DFT results

K2BaSiS4 (I-42m, #121) was studied in HSEsol, where its calculated band gap equals 4.09 eV.
tantalum niobium bromide (Ta2NbBr7) (I4/mmm, #139) was studied in hybrid DFT (HSE06), where its calculated band gap equals 0.94 eV.
boron nitride (R3m, #160) was studied in vdW-DF-cx, where its density equals 3.47 g/cm³ and its energy above competing phases equals 11 meV/atom. Measurements on BN (phase not stated) find a density of 2.25 g/cm³ (300 K).
copper aluminum niobium nitride (CuAl2NbN4) (I-4, #82) was studied in r2SCANh, where its calculated band gap equals 2.79 eV.